Calculated properties

[PBEsol] Ga₅N₂As₂Sb in #8: density of states within about 0.2 eV of the Fermi level = 0.110 states/eV per atom
[PBEsol] inverse perovskite Sc₃InN, uniaxial strain ∥ [001]: +1.5%: density of states within about 0.2 eV of the Fermi level = 0.470 states/eV per atom, energy relative to the unstrained cell = 2.369 meV/atom, uniaxial stress, positive in tension = 3.000 GPa
[LDA] γ′-TiCo₃, (110) biaxial strain, ε = +3%: density of states within about 0.2 eV of the Fermi level = 1.440 states/eV per atom, mean Fermi velocity = 2.321 10⁵ m/s, spin polarisation near the Fermi level = -10.83 %, largest spin moment on one atom = 0.150 μB
[PBEsol] InCuSb in #216: density of states within about 0.2 eV of the Fermi level = 0.436 states/eV per atom